DFT results

lanthanum cerium nitride La$_9$Ce$_3$N$_{13}$ [R3] / DFT (r2SCAN) / crystallographic density D$_x$: 6.63 g/cc / formation energy with respect to competing phases: 42 meV per atom / cohesive energy per atom: 5.89 eV atom⁻¹
Hg$_3$Te$_2$S [Imm2] / r2SCAN+rVV10 / crystallographic density D$_x$: 7.83 g/cc / formation energy with respect to competing phases: 29 meV per atom / cohesive energy per atom: 1.88 eV atom⁻¹ / electronic DOS g(E$_F$): 0.01 per eV per atom
ZnIn$_2$Ga$_2$As$_4$Te [P1] / r2SCAN+rVV10 / crystallographic density D$_x$: 5.55 g/cc / formation energy with respect to competing phases: 35 meV per atom / cohesive energy per atom: 3.17 eV atom⁻¹
potassium gallium vanadium oxide K$_2$GaVO$_4$ [Pbca] / r2SCAN+U / crystallographic density D$_x$: 3.51 g/cc / formation energy with respect to competing phases: 74 meV per atom
Li$_3$(O$_2$)F [R-3c] / rev-vdW-DF2 / crystallographic density D$_x$: 2.36 g/cc / formation energy with respect to competing phases: 47 meV per atom
Eu$_3$Cu$_2$In$_9$ intermetallic [Immm] / DFT (r2SCAN) / crystallographic density D$_x$: 7.82 g/cc / formation energy with respect to competing phases: 55 meV per atom / cohesive energy per atom: 2.96 eV atom⁻¹ / electronic DOS g(E$_F$): 0.38 per eV per atom
LiGdTi2O6 [Cmc21] / DFT (r2SCAN) / crystallographic density D$_x$: 5.21 g/cc / formation energy with respect to competing phases: 60 meV per atom / cohesive energy per atom: 6.48 eV atom⁻¹
lead lanthanum manganese sulfide PbLa$_2$MnS$_5$ [I4/mcm] / DFT (r2SCAN) / crystallographic density D$_x$: 5.40 g/cc / cohesive energy per atom: 4.89 eV atom⁻¹
palladium cadmium arsenide Pd$_5$CdAs [P4/mmm] / DFT (r2SCAN) / crystallographic density D$_x$: 10.57 g/cc / cohesive energy per atom: 3.90 eV atom⁻¹ / electronic DOS g(E$_F$): 0.28 per eV per atom
TiFe$_4$CoAl$_2$ intermetallic [R3m] / DFT (r2SCAN) / crystallographic density D$_x$: 6.43 g/cc / formation energy with respect to competing phases: 98 meV per atom / cohesive energy per atom: 4.64 eV atom⁻¹ / electronic DOS g(E$_F$): 0.76 per eV per atom
scandium niobium tin carbide Sc$_2$Nb$_2$SnC$_3$ [P6$_3$/mmc] / DFT (PBEsol) / crystallographic density D$_x$: 6.40 g/cc / formation energy with respect to competing phases: -43 meV per atom / electronic DOS g(E$_F$): 0.23 per eV per atom
TiO(SeO$_3$) [Pc] / r2SCAN+rVV10 / crystallographic density D$_x$: 4.10 g/cc / formation energy with respect to competing phases: 74 meV per atom / cohesive energy per atom: 5.20 eV atom⁻¹
hafnium niobium carbide HfNbC$_2$ [R-3m] / DFT (r2SCAN) / crystallographic density D$_x$: 10.38 g/cc / formation energy with respect to competing phases: -6 meV per atom / cohesive energy per atom: 7.89 eV atom⁻¹ / electronic DOS g(E$_F$): 0.31 per eV per atom
tin oxide SnO$_2$ [Fd-3m] / r2SCAN+rVV10 / crystallographic density D$_x$: 2.92 g/cc / formation energy with respect to competing phases: 639 meV per atom / cohesive energy per atom: 4.37 eV atom⁻¹ [lab value: SnO2 (P42/mnm): density = 7 g/cm³ (288 to 298 K); SnO2 (tetragonal, P42/mnm): cohesive energy = 1370 kJ/mol (atomization energy at 0 K)]
potassium copper antimonide KCu$_4$Sb$_2$ [R-3m] / r2SCAN+rVV10 / crystallographic density D$_x$: 6.29 g/cc / formation energy with respect to competing phases: 11 meV per atom / cohesive energy per atom: 3.45 eV atom⁻¹ / electronic DOS g(E$_F$): 0.24 per eV per atom
LaAsO [Cmcm] / DFT (PBEsol) / crystallographic density D$_x$: 6.53 g/cc / formation energy with respect to competing phases: -9 meV per atom / electronic DOS g(E$_F$): 0.15 per eV per atom
CaY$_2$Au$_6$ intermetallic [I4/mmm] / DFT (r2SCAN) / crystallographic density D$_x$: 12.33 g/cc / formation energy with respect to competing phases: 23 meV per atom / cohesive energy per atom: 4.25 eV atom⁻¹ / electronic DOS g(E$_F$): 0.35 per eV per atom
VB$_2$O$_4$ [Cc] / r2SCAN+U / crystallographic density D$_x$: 3.42 g/cc / formation energy with respect to competing phases: 87 meV per atom
tungsten iridium carbide W$_4$IrC$_3$ [P-6m2] / DFT (r2SCAN) / crystallographic density D$_x$: 17.24 g/cc / formation energy with respect to competing phases: 37 meV per atom / cohesive energy per atom: 7.90 eV atom⁻¹ / electronic DOS g(E$_F$): 0.20 per eV per atom
scandium magnesium nitride Sc$_3$Mg$_{10}$N$_2$ [R-3m] / DFT (r2SCAN) / crystallographic density D$_x$: 2.27 g/cc / formation energy with respect to competing phases: 5 meV per atom / cohesive energy per atom: 3.17 eV atom⁻¹ / electronic DOS g(E$_F$): 0.43 per eV per atom
lanthanum aluminum sulfide La$_4$AlS$_3$ [Pm-3m] / DFT (PBEsol) / crystallographic density D$_x$: 5.42 g/cc / formation energy with respect to competing phases: 102 meV per atom / electronic DOS g(E$_F$): 0.33 per eV per atom
calcium palladium vanadium oxide Ca$_2$PdV$_2$O$_8$ [P-1] / r2SCAN+rVV10 / crystallographic density D$_x$: 4.01 g/cc / formation energy with respect to competing phases: 24 meV per atom / cohesive energy per atom: 5.84 eV atom⁻¹
NaCaSnCl5 [P1] / r2SCAN+rVV10 / crystallographic density D$_x$: 2.62 g/cc / cohesive energy per atom: 3.64 eV atom⁻¹
Al$_9$PbBi$_2$Sb$_7$Te [R3m] / DFT (r2SCAN) / crystallographic density D$_x$: 5.02 g/cc / cohesive energy per atom: 3.21 eV atom⁻¹
SrAl$_3$ intermetallic [Cmcm] / DFT (r2SCAN) / crystallographic density D$_x$: 2.91 g/cc / formation energy with respect to competing phases: 9 meV per atom / cohesive energy per atom: 3.41 eV atom⁻¹ / electronic DOS g(E$_F$): 0.36 per eV per atom
Sc$_7$Ni$_2$Ga intermetallic [Pmmn] / DFT (r2SCAN) / crystallographic density D$_x$: 4.18 g/cc / formation energy with respect to competing phases: 12 meV per atom / cohesive energy per atom: 4.41 eV atom⁻¹ / electronic DOS g(E$_F$): 0.73 per eV per atom
zinc gallium tin nitride ZnGa$_2$SnN$_4$ [P-42m] / DFT (r2SCAN) / crystallographic density D$_x$: 6.37 g/cc / formation energy with respect to competing phases: 24 meV per atom / cohesive energy per atom: 4.04 eV atom⁻¹
ZnNi(BO$_3$)$_2$ [R-3] / r2SCAN+U / crystallographic density D$_x$: 4.71 g/cc / formation energy with respect to competing phases: 123 meV per atom
V$_2$MoRu intermetallic [Fm-3m] / DFT (r2SCAN) / crystallographic density D$_x$: 9.02 g/cc / formation energy with respect to competing phases: -25 meV per atom / cohesive energy per atom: 5.63 eV atom⁻¹ / electronic DOS g(E$_F$): 0.34 per eV per atom
Sc$_4$HO$_3$ [Pm-3m] / DFT (r2SCAN) / crystallographic density D$_x$: 4.28 g/cc / formation energy with respect to competing phases: 143 meV per atom / cohesive energy per atom: 5.78 eV atom⁻¹ / electronic DOS g(E$_F$): 0.41 per eV per atom
rutile IrO$_2$ / DFT (r2SCAN) / crystallographic density D$_x$: 11.69 g/cc / formation energy with respect to competing phases: -247 meV per atom / cohesive energy per atom: 5.19 eV atom⁻¹ / electronic DOS g(E$_F$): 0.47 per eV per atom [lab value: density = 11.7 g/cm³ (tetragonal, 298 K), cohesive energy = 4.6736 eV per atom (tetragonal, 0 K)]
Hf$_4$V$_3$C$_3$Cl$_8$ [P-3m1] / DFT (r2SCAN) / crystallographic density D$_x$: 5.86 g/cc / cohesive energy per atom: 5.58 eV atom⁻¹ / electronic DOS g(E$_F$): 0.076 per eV per atom